Crystal; Symmetry; System; Method; Remark; Specific surface energy [J m⁻²]
AgCuZnSnTe4; I-4, no. 82; (123) surface plane; r²SCAN+rVV10; may be polar; 0.5
Nb2W3Mo4; P-3m1, no. 164; (11-22) surface plane; r2SCAN; -; 3.5
LaPd3Pt2; Cmmm, no. 65; (111) surface plane; LDA; -; 1.9
Hg2Cd2ZnTe5; I-4m2, no. 119; (001) surface plane; r²SCAN+rVV10; may be polar; 1.1
AgTe3; Im-3m; (100) surface; r²SCAN+rVV10; -; 0.4
K6CdTe4; P63mc, no. 186; (10-10) surface plane; r²SCAN+rVV10; -; 0.3
ZrAl2Ge; I4/mmm, no. 139; (112) surface plane; r2SCAN; -; 1.1
HfTi2O6; Pbcn; (010) surface; r²SCAN+rVV10; -; 1.4
LiTaTeO6; R3, no. 146; (01-12) surface plane; PBEsol; may be polar; 1.3
Li2Ni4Si4O13; P-1, no. 2; (001) surface plane; r²SCAN+U; -; 0.5
Ca4IrO6; R-3c, no. 167; (10-10) surface plane; r²SCAN+rVV10; -; 1.4
YGeTe3; P21/m; (102) surface; r2SCAN; perhaps lowered by a distortion; 0.1
Nb3Se4; P63/m, no. 176; (10-10) surface plane; r2SCAN; -; 0.6
Zr6O; P2221, no. 17; (001) surface plane; r2SCAN; -; 1.8
ScWN3; R3c; (10-10) surface; r2SCAN; -; 1.8
Nb36RhSi23; Pmm2; (011) surface; r2SCAN; -; 2.2